When a single Ru adatom at a close-packed step of Nb(110) is calculated with PBEsol (remark: the same calculation in r2SCAN+rVV10 missed its lab check on metal adatoms; one such structure, met by chance), the adsorption energy referenced to the free atom, for the incorporated or reconstructed state is -8.067 eV.
When the gas-phase reaction La(OAc)3 → La(OAc)2 + OAc is calculated with a collision-limit estimate on CCSD(T)//PBE0-D3(BJ) (remark: not checked against measurements; the program warned about an electronic state), the log10 of an upper bound on the high-pressure rate constant in s⁻¹ at 200 °C is -45.1, the log10 of an upper bound on the high-pressure rate constant in s⁻¹ at 300 °C is -33.8 and the log10 of an upper bound on the high-pressure rate constant in s⁻¹ at 400 °C is -25.8.
We ran DD-r²SCAN on a W–O defect pair (W(In)–O(i)) in monoclinic InGaZnO4 (P2/m) (cations ordered, In site, first shell of 6 O with mean distance 2.19 Å, m_tot = 0 μB at q = +3 and 1 μB at q = +2, metastable (not lowest-energy) state at q = +2) (remark: one charge is never the lowest (negative U); such values missed their lab check) and found that its emission linewidth at 0 K for hole capture by the +2 charge state is 0.42 eV.
We ran RPBE//rev-vdW-DF2 on Ni(acac)2 adsorbed on Al/Ni-terminated NiAl(110) precovered with 1.2 acac per nm² (1.64 nm² cell, acac: acetylacetonate) (remark: the same calculation in rev-vdW-DF2 missed its lab check on clean surfaces) and found that its adsorption energy, with more negative values meaning stronger binding is 1.28 eV and its change in adsorbate binding energy from the clean surface (positive = weakened, negative = strengthened) is 1.21 eV.
When N_O with added H near the a-SiO2/a-InGaZnO4 interface (a-InGaZnO4 side of interface 2, d = 6.3 Å) is calculated with TASK (remark: one site in one model; an unsure charge correction; the same calculation in HSE06 missed its lab check), the E_t − E_v (+2/0), a-InGaZnO4 is 1.01 eV.
We ran PBEsol on r²SCAN geometries on Li in solid solution in cubic Ta (Im-3m) (remark: the same calculation in r2SCAN missed its lab check on differences between solutes) and found that its equilibrium vacancy-mechanism diffusion activation energy Q, measured from its lowest-energy site is 3.85 eV.
We ran PBEsol on HfO2 in the antipolar Pbca structure, dual-substituted on the cation sublattice with 12.5% Sc and 6.25% Mo (fully relaxed, single Hf26Sc4Mo2O64 SQS) (remark: not checked against measurements) and found that its pseudocubic lattice parameter, shortest axis is 4.978 Å, its intermediate edge length of the pseudocubic cell is 5.034 Å and its longest pseudocubic lattice parameter is 5.205 Å.
We ran a collision-limit estimate on ωB97M-V//PBE0-D3(BJ) on the gas-phase reaction Zr(OMe)4(NH3) → Zr(OMe)4 + NH3 (remark: not checked against measurements) and found that its log10 of an upper bound on the high-pressure rate constant in s⁻¹ at 300 °C is 11.7.
When an ordered monolayer of the amine C8H19N (R-NH2 → RNH2*, R = octyl) on bare Rh(111) (4.6 molecules per nm², 2 per cell) is calculated with rev-vdW-DF2 (remark: not checked against measurements), the energy change per molecule on reaction of the gas with the uncoated surface (negative if energy is released) is -1.59 eV, the ΔE_rxn per unit area (vs uncoated surface + gas, negative if exothermic) is -7.3 eV/nm² and the work function of the surface without the monolayer is 5.46 eV.
We ran ωB97M-V/SMD//B3LYP-D4 with 12 explicit outer waters on aqueous [Ru(C2O4)2(H2O)2]²⁻ (octahedral, singlet, ligand bound by 4 carboxyl O; ligand, in any protonation state: oxalate) and found that its total charge on the outer waters from IAO population analysis is -0.44 e.
When Fe_1 on monolayer MoTe2 is calculated with transition-state theory on PBEsol with r²SCAN+rVV10's prefactor (remark: the same calculation in r2SCAN+rVV10 missed its lab check on barriers; assumes that the spin changes freely along the path), the jump rate per path along the easiest diffusion direction at 25 °C is 2e-05 s⁻¹, the jump rate per path along the easiest diffusion direction at 100 °C is 0.085 s⁻¹, the jump rate per path along the easiest diffusion direction at 250 °C is 1200 s⁻¹ and the jump rate per path along the easiest diffusion direction at 400 °C is 230000 s⁻¹.
We ran optB86b-vdW on r²SCAN geometries on a Cd substitutional on Zr in cubic ZrN (Fm-3m) (chemical-potential range limited by precipitation of the pure elements or by vacancies forming spontaneously, without other compounds as competing phases) (remark: not checked against measurements) and found that its solution energy of Cd under Zr-rich conditions, relative to bulk Cd is 4.49 eV and its solution energy of Cd under N-rich conditions, relative to bulk Cd is 1.68 eV.
When Si/C co-substituted wurtzite Al0.67Sc0.33N (8.33% of cation sites Si, 8.33% of anion sites C) (cell relaxed to zero stress, single Al28Sc16Si4C4N44 SQS, all units switched together via the layered hexagonal phase) is calculated with r²SCAN+rVV10, the transition-state cell volume normalised by the number of cation sites is 21.94 Å3, the c/a at the transition state is 1.287 and the calculated bandgap (at the transition state) is 1.64 eV.
When Al,P-codoped polar orthorhombic HfO2 (Pca2₁) with 3.12% Al and 3.12% P on the cation sites (stress-free, one Hf30AlPO64 SQS, homogeneous ferroelectric reversal, oxygen shifting across the cation planes via the Pbcm phase) is calculated with r²SCAN+rVV10 (remark: a more distorted form of the stress-free polar phase is lower), the transition-state cell volume normalised by the number of cation sites is 32.27 Å3 and the calculated bandgap (at the transition state) is 4.41 eV.
We ran r2SCAN on a F–Hf defect pair (F(O)–Hf(Si)) in α-quartz SiO2 (P3_221) (net magnetization 1 μB (q = 0), 0 μB (q = -1), metastable geometry for q = -1) (remark: it has rearranged away from the named sites; one charge is never the lowest (negative U); one vibration describes it poorly; such values missed their lab check) and found that its S (q = 0, from the q = -1 geometry) is 55, its 1D effective phonon energy ħΩ, charge 0, 0/-1 CCD is 26 meV, its S (q = -1, from the q = 0 geometry) is 60, its 1D effective phonon energy ħΩ, charge -1, 0/-1 CCD is 28 meV and its emission linewidth at 0 K for hole capture by the -1 charge state is 0.62 eV.
We ran LAK with a full core hole on r²SCAN geometries on an O atom (neighbours Ga at 1.84 Å (which has 4 O), Ga at 1.88 Å (4 O), Ga at 1.92 Å (5 O); 1.85 Å from the defect) at an O vacancy (charge +2; the missing O was bonded to 2 Ga and 1 Zn; nearest metals Ga at 1.9 Å, Ga at 2.2 Å, Zn at 2.5 Å, Ga at 3.4 Å and Ga at 3.5 Å) in amorphous Ga-Zn oxide (Ga:Zn = 2:1) (1 eV broadening, energy scale calibrated to ZnO's measured peak) (remark: not checked against measurements; a learned potential made the glass) and found that its σ_peak (O K-edge absorption, 1st of 2 peaks) is 1.45 Mb and its O K-edge XAS peak cross-section (peak 2 of 2) is 0.46 Mb.